Simulation summary

Compound; Space group; System; Functional; Result; measured
Sc2Cd; Cmcm, orthorhombic; -; HSE06; wavenumber of the lowest-lying optical phonon at the Brillouin zone centre (negative if imaginary) 38.73 cm-1; -
yttrium oxyorthogermanate; Cmc21, orthorhombic; -; PBEsol; "wavenumber of the lowest-lying optical phonon at the Brillouin zone centre (negative if imaginary) 86.75 cm-1; average high-frequency dielectric constant 4.107; long-wavelength refractive index n_∞ averaged over polarisation directions 2.027"; Y2GeO5 (phase not stated): refractive index 1.848
ScLiS2; P3m1, trigonal; -; r2SCAN; "wavenumber of the lowest-lying optical phonon at the Brillouin zone centre (negative if imaginary) 165.6 cm-1; average high-frequency dielectric constant 5.418; long-wavelength refractive index n_∞ averaged over polarisation directions 2.328; optical anisotropy Δn (n_e − n_o) -0.421"; -
CdAl2SiN4; I-42m, tetragonal; at 10 GPa; r2SCAN; wavenumber of the lowest-lying optical phonon at the Brillouin zone centre (negative if imaginary) 188.5 cm-1; -
SnZrCl6; R-3, rhombohedral; -; LDA; wavenumber of the lowest-lying optical phonon at the Brillouin zone centre (negative if imaginary) 55.85 cm-1; -
Hf2Al; P-62m, hexagonal; in the unit cell of Ti2Al; PET-MAD-S 1.6 (machine-learned potential); wavenumber of the lowest-lying optical phonon at the Brillouin zone centre (negative if imaginary) 95.05 cm-1; -
ceria (CeO2); Fm-3m; +1.5% shear strain between [001] and [110]; PBEsol; "wavenumber of the lowest-lying optical phonon at the Brillouin zone centre (negative if imaginary) 276.0 cm-1; average high-frequency dielectric constant 7.816; long-wavelength refractive index n_∞ averaged over polarisation directions 2.796"; "unstrained CeO2 (cubic, Fm-3m): refractive index 2.2 (at 5000 nm); unstrained CeO2 (fluorite, Fm-3m): electronic permittivity 5.31"
TaSi; Cmcm, orthorhombic; -; LDA; wavenumber of the lowest-lying optical phonon at the Brillouin zone centre (negative if imaginary) 139.1 cm-1; -